Calculated properties

| formula | case | method | remark | min. Al-O bond distance [Å] | longest Al–O bond [Å] | d(Al–O_ads) [Å] |
|---|---|---|---|---|---|---|
| hydroxylated α-Al2O3(0001), with 15.3 bridging OH per nm² | surface Al atom (bonded to 5 O, and to O of the adsorbate; 0.9 Å below the adsorbate-free surface's top heavy atom) beside the adsorbed product of the step OH* + CF3COOH → O2CCF3* + H2O, coverage 0.73 per nm² | r²SCAN+rVV10 | the product may have lower forms | 1.80 | 1.94 | 1.90 |